DFT results

We ran r2SCAN+rVV10//rev-vdW-DF2 on Ir(acac) adsorbed on Ir(100) (acac: acetylacetonate) (remark: the same calculation in rev-vdW-DF2 missed its lab check) and found that its ΔEf [Ir(s), CH4(g), H2O(g), H2(g) reference] is 4.65 eV.
When the adsorbed Ta(CH3)3(NH2)Cl2 species on the N-terminated (10-11) facet of ε-phase TaN is calculated with optB88-vdW//rev-vdW-DF2 (remark: the same calculation in rev-vdW-DF2 missed its lab check; a bond is so stretched that an adsorbate may be little more than its pieces; a pose with a barely broken bond is lower; some starts fell apart, so it may be short-lived), the formation energy referenced to solid Ta and gas-phase CH4, HCl, NH3 and H2 is -3.21 eV.
When O interstitial near the amorphous HfO2/amorphous InGaZnO4 interface (6.9 Å into the amorphous InGaZnO4 from interface 2, bonded to 1 In + 1 O + 1 Zn at charge 0, bonded to 1 Ga + 3 Zn at charge -2, Fermi level at the VBM of amorphous InGaZnO4, against O2 molecules) is calculated with HISS (remark: one site in one model; includes a wider rearrangement of the stack; the defect moves or rebonds away from this site; not converged with the cell's size; its depth differs with its charge; not checked against measurements), the defect formation energy E_f for q = -2 is 5.15 eV.
We ran r2SCAN on the O interstitial at the SiO2/Si0.5Ge0.5(001) interface (Si0.5Ge0.5 strained to Si) (3.7 Å into the amorphous SiO2 from interface 2, bonded to 1 O + 1 Si at charge 0, bonded to 2 Si at charge -2, Fermi level at the VBM of Si0.5Ge0.5, against O2 molecules) (remark: one site in one model; not converged with the cell's size; its depth differs with its charge; not checked against measurements) and found that its defect formation energy E_f for q = -2 is -0.08 eV.
We ran r2SCAN+rVV10//rev-vdW-DF2 on Zr(C2H5)Cl3 at Al-terminated ZrAl3(110) (D0₂₃ phase) (remark: the same calculation in rev-vdW-DF2 missed its lab check) and found that its ΔEf [Zr(s), CH4(g), HCl(g), H2(g) reference] is -5.43 eV.
When interstitial O near a-SiO2 on a-InGaZnO4, model 2 (6.3 Å into the amorphous InGaZnO4 from interface 2, bonded to 1 Ga + 1 In + 1 Zn at charge +2, bonded to 1 Ga + 1 In + 1 Zn at charge -2, Fermi level at the VBM of amorphous InGaZnO4, against O2 molecules) is calculated with HSE06 (remark: one site in one model; the defect moves or rebonds away from this site; not converged with the cell's size; its depth differs with its charge; not checked against measurements), the defect formation energy E_f for q = -2 is 4.56 eV.
When an O vacancy near the interface of Al2O3 on In0.5Ga0.5As(110) (0.3 Å into the amorphous Al2O3 from interface 1, the upper (110) face of In0.5Ga0.5As against Al2O3, at a site bonded to 2 Al + 1 Ga, Fermi level at the VBM of In0.5Ga0.5As, against O2 molecules) is calculated with r2SCAN (remark: one site in one model; includes a wider rearrangement of the stack; the carrier is trapped on other atoms nearby; not converged with the cell's size; not checked against measurements), the defect formation energy E_f for q = +1 is 4.22 eV.
When an interstitial O2 in amorphous InGaZnO_x (In:Ga:Zn = 2:1:2) (void-adjacent site where it sits as triplet O2 in charge state 0, neither O bonded to a metal, EF at the CBM, relative to O2 gas) is calculated with DD-PBE0 (remark: a learned potential made the glass; not checked against measurements, and a related check on crystals missed; without dispersion; one site in one model; includes a lasting rearrangement of the glass), the E^f (q = 0) is 1.29 eV.
We ran rev-vdW-DF2 on NiN on Al-terminated NiAl(100) (remark: this method missed its lab check) and found that its formation energy, ΔE_form, using solid Ni, NH3 gas and H2 gas as references is 0.12 eV.
When CH2C(CH2)N adsorbed on the Hf/N termination of HfN(100) is calculated with rev-vdW-DF2 (remark: this method missed its lab check), the formation energy referenced to gas-phase CH4, NH3 and H2 is 2.12 eV.
When a near-interface Ga vacancy, HfO2 on (0001) GaN (d = 6.1 Å into GaN from interface 1, the (0001) (Ga-polar) face of GaN against HfO2, 4-fold N coordination, Fermi level at the GaN valence-band maximum, vs. α-Ga) is calculated with HISS (remark: one site in one model; not converged with the cell's size; an unsure charge correction; a hybrid's energy for a metal is a doubtful reference; not checked against measurements), the defect formation energy E_f for q = -2 is 11.78 eV and the defect formation energy E_f for q = -3 is 13.91 eV.
When CF* on O-precovered Ru(0001), 9.8 O nm⁻² (periodic surface cell of 1.02 square nanometres) is calculated with optB88-vdW//rev-vdW-DF2 (remark: the same calculation in rev-vdW-DF2 missed its lab check on clean surfaces), the formation energy referenced to gas-phase CH4, HF and H2 is 1.77 eV and the coverage-induced change in adsorption energy from the clean surface (positive if weaker) is 0.71 eV.